Within r2SCAN meta-GGA, FeSi2 (Fm-3m) is found to have a D(E) averaged from about 0.2 eV below to about 0.2 eV above E$_F$ of 0.844 states/eV per atom and an avg. Fermi velocity v$_F$ of 4.270 10⁵ m/s.